Simulation summary

At the GGA-PBEsol level, tetragonal Ba2HgFeS4 [P4/mmm] ((110) biaxial strain, ε = +1%) shows a DOS at E_F of 0.318 states/eV per atom, a spin polarisation in the vicinity of the Fermi level of -76.70 %, a maximum spin magnetic moment on a single atom of 2.738 μ_B, an E_strained − E_unstrained of 1.225 meV atom⁻¹ and a mean in-plane stress (negative in compression) of 0.718 GPa.

At the GGA-PBE level, orthorhombic Ta2NbSi6 [C222] ((001) biaxial strain, ε = -1%) shows a DOS at E_F of 0.366 states/eV per atom, an E_strained − E_unstrained of 3.937 meV atom⁻¹ and a mean in-plane stress (negative in compression) of -4.283 GPa.

According to r2SCAN meta-GGA, cubic cupric oxide [Fm-3m] (under 8 GPa pressure) has a DOS at E_F of 0.689 states/eV per atom and an average Fermi velocity of 4.859 10⁵ m/s.

According to GGA-PBE, NbMo [Cmmm] has a DOS at E_F of 0.610 states/eV per atom, an average Fermi velocity of 7.843 10⁵ m/s, an arithmetic mean of the Voigt and Reuss shear moduli of 73.84 GPa, an E_VRH of 198.8 GPa, a Poisson's ratio (Voigt–Reuss–Hill average) of 0.346 and a longitudinal wave velocity of the polycrystalline aggregate of 5.796 km s⁻¹.

At the r2SCAN meta-GGA level, monoclinic ZrTiH4 [C2/m] shows a DOS at E_F of 0.258 states/eV per atom.

At the GGA-PBE level, trigonal VCo2 [P-3m1] shows a DOS at E_F of 1.343 states/eV per atom, an average Fermi velocity of 2.656 10⁵ m/s, a spin polarisation in the vicinity of the Fermi level of -24.58 % and a maximum spin magnetic moment on a single atom of 0.864 μ_B.

At the r2SCAN+rVV10 level, hexagonal indium monosulfide [P6_3/mmc] (NiAs-type starting geometry) shows a DOS at E_F of 0.311 states/eV per atom, an average Fermi velocity of 7.525 10⁵ m/s and a ΔE relative to P63/mmc of 184.3 meV atom⁻¹.

At the r2SCAN meta-GGA level, TaZrSi2 [R-3m] shows a DOS at E_F of 0.551 states/eV per atom and an average Fermi velocity of 5.211 10⁵ m/s.

According to LAK, layered LiTiO2 [R-3m] (+1.6% uniaxial strain along [1-100]) has a DOS at E_F of 0.409 states/eV per atom and an average Fermi velocity of 4.163 10⁵ m/s.

At the PBE+D3(BJ) level, TiSSe [P-3m1] (on the lattice of MoSSe) shows a DOS at E_F of 0.408 states/eV per atom.

According to SCAN, cubic antimony tetroxide [Fm-3m] has a DOS at E_F of 0.453 states/eV per atom and an average Fermi velocity of 4.059 10⁵ m/s.

According to GGA-PBE, rock-salt titanium carbide [Fm-3m] ((111) biaxial strain, ε = +1%) has a DOS at E_F of 0.155 states/eV per atom, an E_strained − E_unstrained of 3.327 meV atom⁻¹ and a mean in-plane stress (negative in compression) of 5.154 GPa.

At the GGA-PBE level, trigonal AuAg2In [P3m1] ((11-20) in-plane biaxial strain of +2.4%, no out-of-plane cell relaxation) (remark: doubtful) shows a DOS at E_F of 0.295 states/eV per atom, an average Fermi velocity of 9.314 10⁵ m/s and an E_strained − E_unstrained of 10.43 meV atom⁻¹.

At the rev-vdW-DF2 level, tetragonal Fe2CoNi [P4/mmm] (uniaxial [100] strain of -0.75%) shows a DOS at E_F of 1.176 states/eV per atom, an average Fermi velocity of 2.879 10⁵ m/s, a spin polarisation in the vicinity of the Fermi level of -30.15 % and a maximum spin magnetic moment on a single atom of 2.455 μ_B.

According to GGA-PBE, SnGe [P63/mmc] (at 6 GPa) has a DOS at E_F of 0.515 states/eV per atom.

According to optB88-vdW, tetragonal CdGeS2 [I4/mcm] ((001) biaxial strain, ε = +1.2%) has a DOS at E_F of 0.393 states/eV per atom, an E_strained − E_unstrained of 0.587 meV atom⁻¹ and a mean in-plane stress (negative in compression) of 0.297 GPa.

According to GGA-PBE, orthorhombic Mo2AlCu [Pmm2] (under 8 GPa pressure) has a DOS at E_F of 0.636 states/eV per atom and an average Fermi velocity of 3.600 10⁵ m/s.

At the SCAN level, Ag4PdNiSn2 [P-4m2] (+3% shear strain between [001] and [110]) (remark: doubtful) shows a DOS at E_F of 0.391 states/eV per atom.

According to GGA-PBE, tetragonal PtAg2Au3 [P4mm] has a DOS at E_F of 0.344 states/eV per atom.

At the GGA-PBE level, monoclinic Pd2AuAg [C2/m] (under 10 GPa pressure) shows a DOS at E_F of 0.538 states/eV per atom and an average Fermi velocity of 5.604 10⁵ m/s.

According to WC, cubic perovskite SrNbO3 [Pm-3m] has a DOS at E_F of 0.237 states/eV per atom.

At the GGA-PBE level, monoclinic CoIr3Si4 [Pm] (keeping the CoNi3Si4 lattice) shows a DOS at E_F of 0.453 states/eV per atom.

At the PW91 level, tetragonal BaNi2As2 [I4/mmm] (at 16 GPa) shows a DOS at E_F of 0.534 states/eV per atom.

According to DFT-LDA, hexagonal AuAg [P-6m2] has a DOS at E_F of 0.303 states/eV per atom and an average Fermi velocity of 12.33 10⁵ m/s.